Computed values

Calculations on the (010) PrCoGe2 surface (Cmcm) with r2SCAN meta-GGA yield a surface energy of 1.27 J/m2.

Calculations on the (21-32) surface of SrZn5 (P6/mmm) with r2SCAN meta-GGA yield a surface energy of 0.98 J/m2.

With r²SCAN+rVV10, we obtain for the (11-24) NaTl5Sr9O12 surface (P31m) a surface energy of 0.57 J/m2.

Calculations on the (01-12) YScNb18V18C38 surface (R-3) with r2SCAN meta-GGA yield a surface energy of 2.50 J/m2.

Calculations on the (100) CdGa4O7 surface (C2/c) with r2SCAN meta-GGA yield a surface energy of 1.15 J/m2.

With r²SCAN+U+rVV10, we obtain for the (001) VO[BO2F(OH)] surface (P2_12_12_1) a surface energy of 0.44 J/m2.

Calculations on the (0001) Sc2HfN surface (P3m1) with r2SCAN meta-GGA yield a surface energy of 1.33 J/m2.

With r²SCAN+rVV10, we obtain for the (001) TlBa2Ta3O10 surface (P4/mmm) (remark: may be polar) a surface energy of 1.31 J/m2.

Calculations on the (11-1) surface of Bi5Nb3O16 (P2) with r2SCAN meta-GGA (remark: may be polar) yield a surface energy of 0.92 J/m2.

Calculations on the (01-12) CuAlS2 surface (P3m1) with r²SCAN+rVV10 yield a surface energy of 0.58 J/m2.

Calculations on the (101) surface of In7Ga8Al16IrO48 (P1) with r2SCAN meta-GGA yield a surface energy of 0.86 J/m2.

Calculations on the (3-2-12) Y3As5O12 surface (R3) with r2SCAN meta-GGA (remark: perhaps lowered by a distortion) yield a surface energy of 0.69 J/m2.